Formula & Space group & System & Theory & Remark & Computed E$_{gap}$ [eV] & observed \\
\hline
monoclinic ordered PbSe$_{0.6}$Te$_{0.4}$ & C2/m & at 1.5 GPa & GW (G0W0 from r2SCAN) & - & 0.83 & - \\
Sr2Ga2O5 & Immm & - & HSE06 hybrid DFT & - & 3.74 & - \\
CuPo & F-43m & - & DFT (PBEsol) & - & 0.00 & - \\
alpha-TeO2 & P41212 & +2% uniaxial strain along [001], other dimensions held & DFT (PBEsol) & - & 2.77 & unstrained TeO2 (α, P41212): optical gap 3.75 eV \\
rhombohedral Mg$_{3}$Hg$_{4}$Se$_{2}$Te$_{5}$ & R3m & +1.6% uniaxial strain along [0001] & HSE06 hybrid DFT & - & 0.52 & - \\
4H-GeC & - & -4.5% uniaxial strain along [0001] & evGW@r2SCAN & - & 2.64 & - \\
Cs2NaScCl6 & P4/mmm & P4/mmm order with 33% unlike pairs & MGGAC & - & 2.23 & - \\
antifluorite Rb$_{2}$O & - & at 0.5 GPa & DSH+SOC & - & 4.43 & - \\
Ge6H22N2O6P2 & P21/c & - & r2SCAN+D3(BJ) & - & 4.16 & - \\
Li4CuCl5 & R3m & - & HSE06 hybrid DFT & - & 3.69 & - \\
tetragonal beryllium manganese sulfide BeMnS$_{2}$ & I$\bar{4}$2d & at 1.5 GPa & HSE06 hybrid DFT & - & 3.85 & - \\
monoclinic C$_{10}$H$_{10}$Cl$_{4}$N$_{2}$Pt & C2/m & at 3 GPa & HSE06+D3(BJ) & - & 2.14 & - \\
AuBSe2 & I-42d & - & DFT (PBEsol) & - & 0.63 & - \\
monoclinic CBr$_{4}$ & C2/c & at 8 GPa & HSE06+D3 & - & 3.52 & - \\
monoclinic Sr$_{2}$Fe$_{2}$BiSbN & Cm & on the lattice of Sr2Fe2BiAsN & DFT (PBEsol) & - & 0.00 & - \\
L12 Ni3Fe & Pm-3m & +4.5% biaxial strain in the (111) plane, other dimensions held & rMS-RPBEl & - & 0.00 & - \\
orthorhombic magnesium mercury zinc telluride MgHgZnTe$_{3}$ & Imm2 & - & TPSS & - & 0.86 & - \\
Sn2Pb2SeTe3 & I4/mmm & - & DFT-LDA & - & 0.00 & - \\
orthorhombic Ag$_{3}$PSe$_{4}$ & Pmn2$_{1}$ & +3% biaxial strain in the (001) plane & HSE06 hybrid DFT & doubtful: this method may have relaxed the cell to another structure than the given one & 1.34 & - \\
Mg3Pt3Zn2 & Immm & +1.5% biaxial strain in the (001) plane, other dimensions held & r2SCAN meta-GGA & - & 0.00 & - \\
MgIn2HfO6 & R-3 & - & HSE06 hybrid DFT & - & 4.25 & - \\
triclinic lanthanum sodium bismuth sulfide LaNa$_{2}$BiS$_{4}$ & P$\bar{1}$ & -3% uniaxial strain along [001], other dimensions held & r2SCAN meta-GGA & - & 2.77 & - \\
Nb2ReS3Se3 & Cm & - & HSE06 hybrid DFT & - & 0.00 & - \\
trigonal Cu$_{6}$CAs$_{2}$ & P$\bar{3}$1m & at 10 GPa & HSE06 hybrid DFT & - & 0.00 & - \\